Crystal  Symmetry  Case  Functional  r2SCAN superconducting transition temperature at a doping of 0.02 electrons per atom [K]  Superconducting critical temperature T_c at an electron doping of 0.02 per atom (anisotropic theory, r2SCAN) [K]  r2SCAN λ_ep at 0.02 e⁻/atom doping  ω_log (r2SCAN, electron doping of 0.02 e/atom) [meV]
CaMgN3Ta  Cc  carriers: electrons, per-atom: 0.02  r2SCAN meta-GGA  14.7  16.6  0.93  21.7